{"formula": "HfTiN2", "sg": "P-6m2", "case": "(11-20) surface, 4.5 Å film", "xc": "GGA-PBE", "DOS within ~0.2 eV of EF [states/eV per atom]": 0.657}
{"formula": "monoclinic PdNi3Si4(010) surface", "sg": "P21/m", "case": "slab thickness = 5.1 Å", "xc": "r²SCAN", "DOS within ~0.2 eV of EF [states/eV per atom]": 0.451}
{"formula": "half-Heusler MgCuSn(110) surface", "case": "slab thickness = 6.5 Å", "xc": "DFT-LDA", "remark": "doubtful", "DOS within ~0.2 eV of EF [states/eV per atom]": 0.415}
{"formula": "MoSi2-type Ti2Pd(110) surface", "case": "slab thickness = 11.0 Å", "xc": "GGA-PBE", "DOS within ~0.2 eV of EF [states/eV per atom]": 1.260}
{"formula": "rhombohedral TaNbMo3(11-20) surface", "sg": "R3m", "case": "slab thickness = 4.5 Å", "xc": "GGA-PBE", "DOS within ~0.2 eV of EF [states/eV per atom]": 1.297}
{"formula": "WSi2", "case": "thin film exposing the (001) face, thickness of about 8 Å, with substitution of the outermost Si by Ge", "xc": "DFT-LDA", "DOS within ~0.2 eV of EF [states/eV per atom]": 0.574}
{"formula": "Au3CuSn4", "sg": "C2/m", "xc": "GGA-PBEsol", "DOS within ~0.2 eV of EF [states/eV per atom]": 0.329}
{"formula": "2H-Au(0001) surface", "case": "slab thickness = 7.2 Å", "xc": "GGA-PBEsol", "DOS within ~0.2 eV of EF [states/eV per atom]": 0.323}
{"formula": "tetragonal Cd2SSe(110) surface", "sg": "P4/mmm", "case": "slab thickness = 13.8 Å", "xc": "PBEsol+D3(BJ)", "remark": "doubtful", "DOS within ~0.2 eV of EF [states/eV per atom]": 0.106}
{"formula": "fluorite-type CoSi2(111) surface", "case": "slab thickness = 15.5 Å", "xc": "GGA-PBE", "DOS within ~0.2 eV of EF [states/eV per atom]": 0.477}
{"formula": "rhombohedral TlAuP2(11-20) surface", "sg": "R3m", "case": "slab thickness = 4.0 Å", "xc": "r²SCAN", "DOS within ~0.2 eV of EF [states/eV per atom]": 0.463}
{"formula": "monoclinic PdNiGeSi", "sg": "P21", "xc": "DFT-LDA", "DOS within ~0.2 eV of EF [states/eV per atom]": 0.311}
{"formula": "PdNiGe2", "sg": "P21/m", "case": "(010) surface, 7.0 Å film", "xc": "vdW-DF", "remark": "doubtful", "DOS within ~0.2 eV of EF [states/eV per atom]": 0.416}
{"formula": "Ru", "case": "thin film exposing the (0001) face, thickness of about 9 Å, with substitution of the outermost Ru by Fe", "xc": "GGA-PBE", "DOS within ~0.2 eV of EF [states/eV per atom]": 1.478, "spin polarization P close to the Fermi level [%]": -43.52, "maximum spin magnetic moment on a single atom [μ_B]": 2.606}
{"formula": "orthorhombic CoSBr", "sg": "Pmmn", "xc": "GGA-PBE", "DOS within ~0.2 eV of EF [states/eV per atom]": 0.300}
{"formula": "D022 VPt3", "sg": "I4/mmm", "case": "(100) surface, 7.7 Å film", "xc": "r²SCAN", "DOS within ~0.2 eV of EF [states/eV per atom]": 0.910, "spin polarization P close to the Fermi level [%]": 34.73, "maximum spin magnetic moment on a single atom [μ_B]": 1.645}
{"formula": "trigonal TiW3Al2C2(11-20) surface", "sg": "P3m1", "case": "slab thickness = 6.0 Å", "xc": "GGA-PBEsol", "DOS within ~0.2 eV of EF [states/eV per atom]": 0.665}
{"formula": "tetragonal TiTaRu2(110) surface", "sg": "P4/mmm", "case": "slab thickness = 8.7 Å", "xc": "GGA-PBEsol", "DOS within ~0.2 eV of EF [states/eV per atom]": 0.734}
{"formula": "Co3Pd2", "case": "thin film exposing the (001) face, ~8 Å thick ({210} of the parent cubic lattice), outermost Pd replaced by Ag", "xc": "WC", "DOS within ~0.2 eV of EF [states/eV per atom]": 1.096, "spin polarization P close to the Fermi level [%]": -70.04, "maximum spin magnetic moment on a single atom [μ_B]": 1.840}
{"formula": "orthorhombic IrPdSi2", "sg": "Pmn21", "xc": "RPBE", "DOS within ~0.2 eV of EF [states/eV per atom]": 0.175}
{"formula": "orthorhombic Hf2TiN3", "sg": "Immm", "xc": "GGA-PBE", "DOS within ~0.2 eV of EF [states/eV per atom]": 0.388}
{"formula": "orthorhombic PdSn4", "sg": "Ccce", "xc": "GGA-PBE", "DOS within ~0.2 eV of EF [states/eV per atom]": 0.336}
{"formula": "hexagonal HfN(10-10) surface", "sg": "P63/mmc", "case": "slab thickness = 8.2 Å", "xc": "MS2", "DOS within ~0.2 eV of EF [states/eV per atom]": 0.343}
{"formula": "trigonal VSe2", "sg": "P-3m1", "case": "nanosheet, 1 layer thick", "xc": "PBE+D3(BJ)", "remark": "not the ground state", "DOS within ~0.2 eV of EF [states/eV per atom]": 0.542, "spin polarization P close to the Fermi level [%]": -15.24, "maximum spin magnetic moment on a single atom [μ_B]": 0.572}
{"formula": "NiAl", "case": "(110) film, about 8 Å thick, with Ga for the outermost Al", "xc": "DFT-LDA", "DOS within ~0.2 eV of EF [states/eV per atom]": 0.528}
{"formula": "hcp Ir(11-20) surface", "sg": "P63/mmc", "case": "slab thickness = 4.1 Å", "xc": "DFT-LDA", "DOS within ~0.2 eV of EF [states/eV per atom]": 1.795}
{"formula": "tetragonal Li2AuNiO4(100) surface", "sg": "I-4m2", "case": "slab thickness = 6.5 Å", "xc": "r²SCAN", "DOS within ~0.2 eV of EF [states/eV per atom]": 0.305}
{"formula": "RuO2", "case": "thin film exposing the (100) face, film thickness ~11 Å", "xc": "RPBE", "DOS within ~0.2 eV of EF [states/eV per atom]": 0.582}
{"formula": "NbB2", "case": "(11-20) film, about 9 Å thick, with Ta for the outermost Nb", "xc": "GGA-PBEsol", "DOS within ~0.2 eV of EF [states/eV per atom]": 0.287}
{"formula": "orthorhombic MnP", "sg": "Pnma", "xc": "r²SCAN", "DOS within ~0.2 eV of EF [states/eV per atom]": 0.981}
{"formula": "Ti2VCN2", "sg": "Immm", "xc": "GGA-PBEsol", "DOS within ~0.2 eV of EF [states/eV per atom]": 0.448}
{"formula": "orthorhombic NiGe", "sg": "Pnma", "case": "(001) surface, 5.8 Å film", "xc": "GGA-PBE", "DOS within ~0.2 eV of EF [states/eV per atom]": 0.566}